crystal & space group & case & theory & remark & result \\
\hline
a-InZnO (In:Zn = 5:1) & - & O atom (bonded to 3 In and 1 Zn; 3.11 Å from the defect) at an O vacancy (charge +2; the missing O was bonded to 1 In and 2 Zn; nearest metals In at 2.4 Å, Zn at 2.4 Å, Zn at 2.7 Å, In at 3.6 Å and In at 3.7 Å) & r²SCAN & not checked against measurements; a learned potential made the glass; without the cell's charged background, about 0.2 eV higher per unit of positive charge; with the core hole its sign may differ & initial-state O 1s binding-energy shift (relative to its element's mean in the defect-free film) 0.23 eV; initial-state O 1s binding-energy shift (relative to the same atom without the defect) -0.04 eV \\
dissociation of WBr3 into WBr2 and Br in the gas phase & - & - & PBE0-D3(BJ)//ωB97X-D3(BJ) & not checked against measurements & bond dissociation energy at 0 K 3.81 eV \\
amorphous Ga-Zn oxide (Ga:Zn = 1:2) & - & O atom (neighbours Ga at 1.84 Å (which has 4 O), Ga at 1.84 Å (4 O), Zn at 1.96 Å (4 O)), defect-free, quenched sample 1 & r²SCAN & not checked against measurements; a learned potential made the glass & initial-state O 1s binding-energy shift (relative to its element's mean in the defect-free film) 0.05 eV \\
Ge (Fd-3m) substitutionally doped with 1.4×10²¹ cm⁻³ Al (3.12 at.%) & - & periodic array of neutral dopants, at the undoped r2SCAN lattice, no spin-orbit coupling, conduction band edge taken at L & TASK on r2SCAN geometries & not checked against measurements & number of free holes per dopant 1 \\
Ti(N(CH3)2)Cl2* → TiCl2* + N(CH3)2* on the N/Ti-terminated TiN(100) surface & - & - & harmonic transition-state theory on r2SCAN+rVV10//rev-vdW-DF2 & the same calculation in rev-vdW-DF2 missed its lab check on barriers & log10 of the forward rate constant in s⁻¹ (200 °C) -4.2; log10 of the forward rate constant in s⁻¹ (300 °C) -1.2; log10 of the forward rate constant in s⁻¹ (400 °C) 0.9; log10 of the backward rate constant in s⁻¹ (300 °C, per site at unit coverages) 5.5 \\
clean Mo(110) & - & MoO2Cl2 adsorbed on a full inhibitor layer of trimethoxy(propyl)silane (bound by Si(nPr)(OMe)3 → SiC5H13O2* + CH2O* + ½ H2; 2.0 per nm²), less one molecule per cell,, 1.54 nm² cell & optB88-vdW//r2SCAN+rVV10 & not checked against measurements & molecular adsorption energy (negative if bound) -4.97 eV \\
Si40O40N18C10H14 model of amorphous SiOCN with 11 at.% hydrogen & - & reaction Si-O + H2O → Si-OH + H-O of one molecule with one Si-O bond, at one 1.66 Å bond picked as typical, with the attacked Si bonded to 2 O, 1 N and 1 C, and the leaving O to 2 Si at an angle of 120° to the bond & r2SCAN on r2SCAN+rVV10 geometries & the same calculation in r2SCAN+rVV10 missed its lab check on reaction energies; the glass is a bond-switching model; the attacked bond doesn't fully break & reaction energy (from the free gas and the empty glass, negative if favourable) 1.19 eV \\
melt-quenched amorphous InGaZnO4 (quench rate 3 K/ps) & - & O atom (bonded to 3 In and 1 Ga; 3.15 Å from the defect) at an O vacancy (charge +2; the missing O was bonded to 1 In, 1 Ga and 1 Zn; nearest metals Ga at 2.2 Å, In at 2.3 Å, Zn at 2.3 Å, Zn at 2.7 Å and Zn at 3.2 Å) & LAK on r2SCAN geometries & such values missed their lab check; a learned potential made the glass & quadrupole coupling C_Q of ¹⁷O -1.96 MHz \\
gaseous IrCl⁺ & - & quartet, cation of: iridium monochloride & r2SCAN-D4//ωB97X-D3(BJ) & the doublet is spin-contaminated, so the true gap may differ much & electronic energy of the doublet relative to the quartet 0.42 eV \\
a-GaZnO (Ga:Zn = 2:1) & - & Zn atom (bonded to 4 O; 2.45 Å from the defect) at interstitial H (charge +1; as a hydroxyl; nearest metals Ga at 2.4 Å, Zn at 2.5 Å, Ga at 2.7 Å, Ga at 2.8 Å and Zn at 2.8 Å) & HSE06 on r2SCAN geometries & such values missed their lab check; a learned potential made the glass & quadrupole coupling C_Q of ⁶⁷Zn 19.9 MHz \\
VSi2 & P6_222, No. 180 & isolated 0.74 nm thick (10-10) slab, 11 atomic layers, both faces Si-terminated and cut 0.64 Å above the next Si layer & RPBE on rescaled r2SCAN geometries & not checked against measurements & excess energy over the bulk crystal (0 K, surplus atoms referred to diamond Si) 0.384 eV/atom; excess energy per nominal surface area (0 K, surplus atoms referred to diamond Si) 1.78 J/m² \\
Zr-substituted rutile TiO2 (1 Zr_Ti per 8-f.u. cell) & - & (110) film clamped to the lattice of MoO2, space group Cm, the ideal rutile cell's axes a ≤ b & GGA-PBEsol & not checked against measurements; for one orientation of the dopants; undoped rutile TiO2 comes out much too soft; includes local shifts around the defects & mean polar displacement of Ti along a 0.032 Å; mean polar displacement of Ti along b 0.032 Å; mean polar displacement of Ti along c 0.002 Å \\
H2S adsorbate on a clean NiAl(110) substrate & - & coverage 1.08 per nm², intact & r2SCAN+rVV10 & - & net Bader charge on the adsorbate 0.05 e; work function change on adsorption -0.69 eV \\
gadolinium-doped wurtzite GaN (33.3% of cation sites) & - & (0001) film at 0% biaxial strain, one quasi-random Ga32Gd16N48 cell, single domain & DFT-LDA & not checked against measurements & elastic constant C11 229 GPa; elastic constant C12 126 GPa; elastic constant C13 121 GPa; elastic constant C33 224 GPa; elastic constant C44 57 GPa \\
amorphous SiO2 on amorphous InGaZnO4 (model 2) & - & model's only Zn atom bonded to three O in the amorphous InGaZnO4 in a stack & PBEsol on HSE06 geometries & atoms' shifts narrowly missed their lab check; one small model of the interface & initial-state Zn 2p binding-energy shift (relative to the mean line inside the amorphous InGaZnO4) 1.04 eV \\
bare Ru(0001) & - & C atom (bonded to H and 2 C, and to Ru of the surface; one of 4 alike) of intact adsorbed benzotriazole, coverage 0.99 per nm² & RPBE ΔSCF on r2SCAN+rVV10 geometries & its lab check passed, but had no case like this & core-level C 1s binding energy (from the Fermi level, calibrated to one measured line) 284.30 eV \\
Co at the Σ5 (210)[001] symmetric tilt grain boundary in fcc Cu & - & substituting for Cu, 1.17 solute atoms per nm² & GGA-PBEsol & the solute's site lies off the boundary plane & magnetic moment of the Co solute 1.37 μB \\
Hf0.5Zr0.5O2:Sc (Pca2₁, 6.25% cation-site substitution, 1.56% of O sites vacant for charge balance) & - & (111) film at -3% biaxial strain, one quasi-random Hf15Zr15Sc2O63 cell & r2SCAN+rVV10 & - & mean Born effective charge of Sc 3.94 e; mean Born effective charge of Hf 5.21 e; mean Born effective charge of Zr 5.31 e; mean Born effective charge of O -2.63 e \\
gas-phase reaction Al(NMe2)(OiPr)2 → Al(NMe2)(OiPr) + OiPr & - & - & a collision-limit estimate on ωB97M(2)//PBE0-D3(BJ) & not checked against measurements & log10 of an upper bound on the high-pressure rate constant in s⁻¹ (200 °C) -33.3; log10 of an upper bound on the high-pressure rate constant in s⁻¹ (300 °C) -23.9; log10 of an upper bound on the high-pressure rate constant in s⁻¹ (400 °C) -17.3 \\
proton-assisted ligand exchange of aqueous [PtCl3(OH)(H2O)2] with Cl⁻ ([PtCl3(OH)(H2O)2] + Cl⁻ + H⁺ ⇌ [PtCl4(H2O)2] + H2O) & - & - & ωB97M-V/SMD//B3LYP-D4 with no outer waters and a literature proton hydration energy & not checked against measurements, and ωB97M-V/SMD's mean absolute error on binding constants is 8.1 log units & log10 of the equilibrium constant at 25 °C 9.3; standard Gibbs energy of reaction at 25 °C -52.9 kJ/mol \\
initially clean InP(110) after adsorption of 16.3 H atoms per nm² & - & removal of one surface atom as PH3(g), 1.47 nm² cell & RPBE//r2SCAN+rVV10 & not checked against measurements; a rebuilt layer, which a real surface needn't reach; an upper bound & removal energy (at the easiest site found, with any ligands taken from the surface) 0.50 eV \\
the gas-phase reaction Ge(SiMe3)Cl3 → GeCl3 + SiMe3 & - & - & a collision-limit estimate on ωB97M-V//PBE0-D3(BJ) & not checked against measurements & log10 of an upper bound on the high-pressure rate constant in s⁻¹ (200 °C) -17.2; log10 of an upper bound on the high-pressure rate constant in s⁻¹ (300 °C) -10.7; log10 of an upper bound on the high-pressure rate constant in s⁻¹ (400 °C) -6.2 \\
single-layer PtS2 stacked on polar single-layer CuInP2S6 & - & √3×√3 on 1×1 cells, rotated by 30°, the polar layer strained to fit, the polar layer's dipole towards PtS2, which lies on its side with the Cu & rev-vdW-DF2 with spin-orbit coupling & not checked against measurements & conduction band offset (PtS2's edge minus the polar layer's) -0.609 eV; conduction band edge of PtS2 relative to the vacuum below the polar layer -5.276 eV \\
the gas-phase ligand exchange TaBr5 + Al(C2H5)3 → Ta(C2H5)Br4 + Al(C2H5)2Br & - & - & PBE0-D3(BJ)//ωB97X-D3(BJ) & not checked against measurements & reaction enthalpy at 298 K -55.4 kJ/mol \\